HSE06 gives KTlCu<sub>2</sub>BrCl<sub>3</sub> [P1, triclinic] (remark: doubtful) a formation energy referenced to the I222 phases of KTlCu<sub>2</sub>Cl<sub>4</sub> and KTlCu<sub>2</sub>Br<sub>4</sub> of 2.864 meV/atom.
HSE06 gives KTlCu<sub>2</sub>Br<sub>3</sub>Cl [P1, triclinic] (remark: doubtful) a formation energy referenced to the I222 phases of KTlCu<sub>2</sub>Cl<sub>4</sub> and KTlCu<sub>2</sub>Br<sub>4</sub> of 2.051 meV/atom.